Simulation summary

Bi2Sb2STe5 [P2/m] was studied in HSE06+D3, where its shortest Bi–neighbor distance in the first coordination shell equals 3.027 Å and its longest Bi–X distance (X = first-shell neighbor) equals 3.173 Å.
Ba4BiI5 [Immm] was studied in r2SCAN (remark: doubtful: the differences between the cells may be largely numerical noise or rounding), where its shortest Bi–neighbor distance in the first coordination shell equals 3.488 Å.